First-principles data

## YSc4Sb5 (space group Immm, #71)
r²SCAN+rVV10 results
optical absorption per unit volume of a small spherical particle in water between 400 and 700 nm: 13 μm²/μm³
optical absorption per unit volume of a small spherical particle in water between 700 and 1350 nm: 4.4 μm²/μm³

## ScMgNiIr (space group F-43m)
DFT-r2SCAN results
optical absorption per unit volume of a small spherical particle in water between 400 and 700 nm: 24 μm²/μm³
optical absorption per unit volume of a small spherical particle in water between 700 and 1350 nm: 4.3 μm²/μm³

## SrNi2Si (space group P63/mmc)
DFT-r2SCAN results
optical absorption per unit volume of a small spherical particle in water between 400 and 700 nm: 27 μm²/μm³
optical absorption per unit volume of a small spherical particle in water between 700 and 1350 nm: 6.4 μm²/μm³

## Y4PS2 (space group C2/m, #12)
DFT-r2SCAN results
optical absorption per unit volume of a small spherical particle in water between 400 and 700 nm: 22 μm²/μm³
optical absorption per unit volume of a small spherical particle in water between 700 and 1350 nm: 9.9 μm²/μm³

## Pd8Au2As (space group P4/mmm, #123)
DFT-r2SCAN results
optical absorption per unit volume of a small spherical particle in water between 400 and 700 nm: 19 μm²/μm³
optical absorption per unit volume of a small spherical particle in water between 700 and 1350 nm: 4.5 μm²/μm³

## AlTeS2 (space group R-3m)
DFT-r2SCAN results
optical absorption per unit volume of a small spherical particle in water between 400 and 700 nm: 27 μm²/μm³
optical absorption per unit volume of a small spherical particle in water between 700 and 1350 nm: 11 μm²/μm³

## ZrPt2Al4 (space group Pnma, #62)
DFT-r2SCAN results
optical absorption per unit volume of a small spherical particle in water between 400 and 700 nm: 13 μm²/μm³
optical absorption per unit volume of a small spherical particle in water between 700 and 1350 nm: 6.1 μm²/μm³

## AgZnGa2 (space group P4/mmm, #123)
DFT-r2SCAN results
optical absorption per unit volume of a small spherical particle in water between 400 and 700 nm: 5.7 μm²/μm³
optical absorption per unit volume of a small spherical particle in water between 700 and 1350 nm: 1.4 μm²/μm³

## La2Al3Ge4 (space group Cmce)
DFT-r2SCAN results
optical absorption per unit volume of a small spherical particle in water between 400 and 700 nm: 9.6 μm²/μm³
optical absorption per unit volume of a small spherical particle in water between 700 and 1350 nm: 3.1 μm²/μm³

## Rh2TiIn (space group Fm-3m, #225)
DFT-r2SCAN results
optical absorption per unit volume of a small spherical particle in water between 400 and 700 nm: 7.1 μm²/μm³
optical absorption per unit volume of a small spherical particle in water between 700 and 1350 nm: 5.0 μm²/μm³

## Ta3VFe2 (space group P4/mmm, #123)
DFT-r2SCAN results
optical absorption per unit volume of a small spherical particle in water between 400 and 700 nm: 11 μm²/μm³
optical absorption per unit volume of a small spherical particle in water between 700 and 1350 nm: 3.8 μm²/μm³

## ordered LaNiSb0.5P0.5 (space group P-6m2, #187)
DFT-r2SCAN results
optical absorption per unit volume of a small spherical particle in water between 400 and 700 nm: 17 μm²/μm³
optical absorption per unit volume of a small spherical particle in water between 700 and 1350 nm: 6.3 μm²/μm³

## Ta2BeP (space group P21/m, #11)
DFT-r2SCAN results
optical absorption per unit volume of a small spherical particle in water between 400 and 700 nm: 14 μm²/μm³
optical absorption per unit volume of a small spherical particle in water between 700 and 1350 nm: 5.6 μm²/μm³

## BaNiRuP2 (space group I-4m2, #119)
DFT-r2SCAN results
optical absorption per unit volume of a small spherical particle in water between 400 and 700 nm: 20 μm²/μm³
optical absorption per unit volume of a small spherical particle in water between 700 and 1350 nm: 9.0 μm²/μm³

## Sr3BiTe4 (space group I4/mmm)
r²SCAN+rVV10 results
optical absorption per unit volume of a small spherical particle in water between 400 and 700 nm: 4.6 μm²/μm³
optical absorption per unit volume of a small spherical particle in water between 700 and 1350 nm: 28 μm²/μm³

## Ba2HoReO6 (space group Fm-3m, #225)
DFT-r2SCAN results
optical absorption per unit volume of a small spherical particle in water between 400 and 700 nm: 0.27 μm²/μm³
optical absorption per unit volume of a small spherical particle in water between 700 and 1350 nm: 9.6 μm²/μm³

## HoPtGe2 (space group Immm)
DFT-r2SCAN results
optical absorption per unit volume of a small spherical particle in water between 400 and 700 nm: 12 μm²/μm³
optical absorption per unit volume of a small spherical particle in water between 700 and 1350 nm: 6.0 μm²/μm³

## Pt5Ga3 (space group Pbam)
DFT-r2SCAN results
optical absorption per unit volume of a small spherical particle in water between 400 and 700 nm: 15 μm²/μm³
optical absorption per unit volume of a small spherical particle in water between 700 and 1350 nm: 3.2 μm²/μm³

## Ba2RhPd3As4 (space group P-4m2, #115)
DFT-r2SCAN results
optical absorption per unit volume of a small spherical particle in water between 400 and 700 nm: 26 μm²/μm³
optical absorption per unit volume of a small spherical particle in water between 700 and 1350 nm: 7.4 μm²/μm³

## Y3Se4 (space group I4/mmm, #139)
r²SCAN+rVV10 results
optical absorption per unit volume of a small spherical particle in water between 400 and 700 nm: 6.0 μm²/μm³
optical absorption per unit volume of a small spherical particle in water between 700 and 1350 nm: 19 μm²/μm³

## LaZnAlGe2 (space group P3m1, #156)
DFT-r2SCAN results
optical absorption per unit volume of a small spherical particle in water between 400 and 700 nm: 9.7 μm²/μm³
optical absorption per unit volume of a small spherical particle in water between 700 and 1350 nm: 3.6 μm²/μm³

## ordered CaGa0.5Al0.5 (space group P4/mmm, #123)
DFT-r2SCAN results
optical absorption per unit volume of a small spherical particle in water between 400 and 700 nm: 21 μm²/μm³
optical absorption per unit volume of a small spherical particle in water between 700 and 1350 nm: 6.9 μm²/μm³

## Sc5Ru6Al (space group Immm)
DFT-r2SCAN results
optical absorption per unit volume of a small spherical particle in water between 400 and 700 nm: 17 μm²/μm³
optical absorption per unit volume of a small spherical particle in water between 700 and 1350 nm: 6.3 μm²/μm³

## Y5MgZn6 (space group Immm, #71)
DFT-r2SCAN results
optical absorption per unit volume of a small spherical particle in water between 400 and 700 nm: 15 μm²/μm³
optical absorption per unit volume of a small spherical particle in water between 700 and 1350 nm: 7.6 μm²/μm³

## Mo2N3 (space group Cm, #8)
DFT-r2SCAN results
optical absorption per unit volume of a small spherical particle in water between 400 and 700 nm: 7.5 μm²/μm³
optical absorption per unit volume of a small spherical particle in water between 700 and 1350 nm: 2.2 μm²/μm³

## YRhGe3 (space group Pmn21, #31)
DFT-r2SCAN results
optical absorption per unit volume of a small spherical particle in water between 400 and 700 nm: 14 μm²/μm³
optical absorption per unit volume of a small spherical particle in water between 700 and 1350 nm: 4.3 μm²/μm³

## CuZn6Ga2 (space group Immm, #71)
DFT-r2SCAN results
optical absorption per unit volume of a small spherical particle in water between 400 and 700 nm: 11 μm²/μm³
optical absorption per unit volume of a small spherical particle in water between 700 and 1350 nm: 1.7 μm²/μm³

## TmAgSn (space group P-62m, #189)
DFT-r2SCAN results
optical absorption per unit volume of a small spherical particle in water between 400 and 700 nm: 11 μm²/μm³
optical absorption per unit volume of a small spherical particle in water between 700 and 1350 nm: 3.9 μm²/μm³

## Ba2FeReO6 (space group I4/mmm, #139)
r²SCAN+U results
optical absorption per unit volume of a small spherical particle in water between 400 and 700 nm: 2.8 μm²/μm³
optical absorption per unit volume of a small spherical particle in water between 700 and 1350 nm: 7.0 μm²/μm³

## Cu8AuSe6 (space group R-3, #148)
DFT-r2SCAN results
optical absorption per unit volume of a small spherical particle in water between 400 and 700 nm: 13 μm²/μm³
optical absorption per unit volume of a small spherical particle in water between 700 and 1350 nm: 9.5 μm²/μm³

## La6P2NS3 (space group C2/m, #12)
r²SCAN+rVV10 results
optical absorption per unit volume of a small spherical particle in water between 400 and 700 nm: 7.9 μm²/μm³
optical absorption per unit volume of a small spherical particle in water between 700 and 1350 nm: 27 μm²/μm³

## BaAgAl2Sn (space group I4mm)
DFT-r2SCAN results
optical absorption per unit volume of a small spherical particle in water between 400 and 700 nm: 12 μm²/μm³
optical absorption per unit volume of a small spherical particle in water between 700 and 1350 nm: 6.0 μm²/μm³